Computed values

We ran r2SCAN+rVV10//rev-vdW-DF2 on an Al-terminated NiAl(100) slab with adsorbed acac (1.49 nm² cell, acac: acetylacetonate) (remark: not checked against measurements; a forced packing, past saturation) and found that its mean energy of formation per adspecies at a surface density of 4.0 nm⁻², relative to CH<sub>4</sub>(g), H<sub>2</sub>O(g) and H<sub>2</sub>(g) is 3.23 eV.

We ran r2SCAN+rVV10//rev-vdW-DF2 on atomic B adlayer on Rh(100) (surface cell area 1.16 nm²) (remark: the surface itself rearranges; lies above a mixture of thinner and denser layers in rev-vdW-DF2) and found that its E<sub>f</sub> per adsorbate at 10.3 nm⁻² (average, referenced to BH<sub>3</sub>(g) and H<sub>2</sub>(g)) is -2.10 eV.

When an adlayer of atomic P on Al/Cu-terminated η2-CuAl(001) (axes b < c < a) (surface cell area 1.23 nm²) is calculated with optB88-vdW//rev-vdW-DF2 (remark: not checked against measurements; the surface itself rearranges), the E<sub>f</sub> per adsorbate at 6.5 nm⁻² (average, referenced to PH<sub>3</sub>(g) and H<sub>2</sub>(g)) is -0.88 eV.

When a layer of adsorbed C5H7O2 on a Pt(111) slab (1.69 nm² cell, acac: acetylacetonate) is calculated with rev-vdW-DF2 (remark: not checked against measurements), the mean energy of formation per adspecies at a surface density of 4.1 nm⁻², relative to CH<sub>4</sub>(g), H<sub>2</sub>O(g) and H<sub>2</sub>(g) is 5.37 eV and the mean energy of formation per adspecies at a surface density of 5.3 nm⁻², relative to CH<sub>4</sub>(g), H<sub>2</sub>O(g) and H<sub>2</sub>(g) is 5.76 eV.

When CH<sub>3</sub>CH(CH<sub>2</sub>)CH<sub>3</sub> adlayer on the Al/Ru-terminated RuAl(110) surface (surface cell area 1.01 nm²) is calculated with RPBE//rev-vdW-DF2 (remark: not checked against measurements), the E<sub>f</sub> per adsorbate at 1.0 nm⁻² (average, referenced to CH<sub>4</sub>(g) and H<sub>2</sub>(g)) is 3.31 eV, the E<sub>f</sub> per adsorbate at 2.0 nm⁻² (average, referenced to CH<sub>4</sub>(g) and H<sub>2</sub>(g)) is 3.36 eV, the E<sub>f</sub> per adsorbate at 3.0 nm⁻² (average, referenced to CH<sub>4</sub>(g) and H<sub>2</sub>(g)) is 3.47 eV, the E<sub>f</sub> per adsorbate at 3.9 nm⁻² (average, referenced to CH<sub>4</sub>(g) and H<sub>2</sub>(g)) is 3.65 eV and the E<sub>f</sub> per adsorbate at 4.9 nm⁻² (average, referenced to CH<sub>4</sub>(g) and H<sub>2</sub>(g)) is 4.11 eV.

When an adlayer of TiCp on Si/Ti-terminated Ti5Si3(0001) (surface cell area 1.44 nm²) is calculated with rev-vdW-DF2 (remark: not checked against measurements), the ΔE<sub>f</sub> per adsorbate at 2.1 nm^-2 vs. Ti(s), CH<sub>4</sub>(g), H<sub>2</sub>(g), mean is 3.21 eV and the ΔE<sub>f</sub> per adsorbate at 3.5 nm^-2 vs. Ti(s), CH<sub>4</sub>(g), H<sub>2</sub>(g), mean is 3.70 eV.

We ran rev-vdW-DF2 on an adlayer of Cp on Al/Cu-terminated θ-CuAl2(101) (surface cell area 1.88 nm²) (remark: not checked against measurements; the surface itself rearranges) and found that its E<sub>f</sub> per adsorbate at 3.7 nm⁻² (average, referenced to CH<sub>4</sub>(g) and H<sub>2</sub>(g)) is 5.49 eV.

When an adlayer of MeCp on Al-terminated D023-ZrAl3(110) (surface cell area 2.45 nm²) is calculated with r2SCAN+rVV10//rev-vdW-DF2 (remark: not checked against measurements; lies above a mixture of thinner and denser layers in rev-vdW-DF2), the E<sub>f</sub> per adsorbate at 3.3 nm⁻² (average, referenced to CH<sub>4</sub>(g) and H<sub>2</sub>(g)) is 6.46 eV.

When layer of C adatoms on the Al-terminated (10-11) surface of Ni<sub>2</sub>Al<sub>3</sub> (surface cell area 1.21 nm²) is calculated with r2SCAN+rVV10//rev-vdW-DF2 (remark: not checked against measurements; lies above a mixture of thinner and denser layers in rev-vdW-DF2), the E<sub>f</sub> per adsorbate at 5.0 nm⁻² (average, referenced to CH<sub>4</sub>(g) and H<sub>2</sub>(g)) is 1.79 eV.

We ran r2SCAN+rVV10//rev-vdW-DF2 on an adlayer of atomic Ni on Ni/Si-terminated NiSi(010) (axes b < a < c) (1.16 nm² cell) (remark: not checked against measurements; the surface itself rearranges; at best metastable in rev-vdW-DF2; may include the slab's own magnetism; may be far too high, as forms that rebuild the surface were set aside) and found that its adlayer formation energy per adsorbate at 23.4/nm², with bulk Ni as the reference state is 0.11 eV.

We ran optB88-vdW//rev-vdW-DF2 on an adlayer of atomic Ir on Ir(100) (1.19 nm² cell) (remark: not checked against measurements) and found that its adlayer formation energy per adsorbate at 0.8/nm², with bulk Ir as the reference state is 0.74 eV and its adlayer formation energy per adsorbate at 13.4/nm², with bulk Ir as the reference state is -0.03 eV.